We ran HSE06 on manganic fluoride (C2/c, no. 15) (parallel spin alignment) and found that its magnetic moment is 1.00 μB per atom.

When Pd4Fe3 (C2/m, no. 12) is calculated with r2SCAN, the magnetic moment is 1.51 μB per atom.

We ran optB86b-vdW+SOC on Fe2NpSi2 (I4/mmm, no. 139) and found that its magnetic moment is 0.42 μB per atom.

When TiFeN (P4/nmm) is calculated with HSE06, the magnetic moment is 0.96 μB per atom.

We ran PBEsol on IrLi4O4 (I4/m, no. 87) (remark: not the ground state) and found that its magnetic moment is 0.33 μB per atom.

We ran r2SCAN on InVF3 (Pm-3m, no. 221) and found that its magnetic moment is 0.00 μB per atom.

We ran r2SCAN on Rh4Co (I4/m, no. 87) (in the IrRh4 lattice) and found that its magnetic moment is 0.79 μB per atom.

When Au4CoRu4 (I4/mmm, no. 139) (biaxial ε_∥ = -1.2%, (100) plane) is calculated with optB88-vdW, the magnetic moment is 0.34 μB per atom.

When Ti2CoO4 (Fd-3m, no. 227) is calculated with PBEsol, the magnetic moment is 0.20 μB per atom.

When Ni3Ir7 (C2/m, no. 12) is calculated with PBEsol (remark: doubtful), the magnetic moment is 0.10 μB per atom.

When Sn2CuZnO6 (R3, no. 146) is calculated with LDA, the magnetic moment is 0.10 μB per atom.

We ran HSE06 on NiMnGe (P63/mmc, no. 194) and found that its magnetic moment is 1.34 μB per atom.

We ran TM on IrNiPd4 (Amm2) (+1.5% biaxial strain in the (001) plane) and found that its magnetic moment is 0.37 μB per atom.

When PdPtFe3Mn (Pmm2, no. 25) is calculated with r2SCAN, the magnetic moment is 2.28 μB per atom.

We ran MS-PBEl on LuMnRuGe2 (I-4m2) and found that its magnetic moment is 0.56 μB per atom.

We ran rev-vdW-DF2 on silver chromium thiophosphate (P2/c, no. 13) (remark: not the ground state) and found that its magnetic moment is 0.30 μB per atom.

We ran r2SCAN on Ho2CN2O2 (P-3m1) (at 10 GPa) and found that its magnetic moment is 1.14 μB per atom.

When VNiLa2O6 (R-3, no. 148) (at 3 GPa) is calculated with LDA, the magnetic moment is 0.10 μB per atom.

We ran LDA+U+SOC on CuYF6 (R-3, no. 148) and found that its magnetic moment is 0.25 μB per atom.

We ran r2SCAN on FePd3Co2 (Pmm2, no. 25) (-1% strain applied along the [001] axis) and found that its magnetic moment is 1.34 μB per atom.

We ran HSE06 on Co2BaCl6 (P-31m, no. 162) and found that its magnetic moment is 0.67 μB per atom.

We ran PBEsol on TiVO4 (I-4m2) (+1.5% biaxial strain in the (001) plane) and found that its magnetic moment is 0.15 μB per atom.

When CoFeTaTi (F-43m, no. 216) (biaxial ε_∥ = -3%, (001) plane) is calculated with r2SCAN+SOC, the magnetic moment is 0.46 μB per atom.

We ran MGGAC on ReLi2Br6 (P-31m, no. 162) (remark: not the ground state) and found that its magnetic moment is 0.33 μB per atom.